Simulation summary

| Formula | Space group | Functional | Conduction-band effective mass [mₑ] |
|---|---|---|---|
| LaInF6 | R-3 | DFT (PBEsol) | 0.85 |
| MgZn7SSe7 | P3m1 | DFT (PBEsol) | 0.11 |
| scandium indium nitride ScIn2N3 | Cmc21, no. 36 | DFT (r2SCAN) | 0.23 |
| Zn3InAlSe3S3 | P1, no. 1 | PBEsol+D3(BJ) | 0.17 |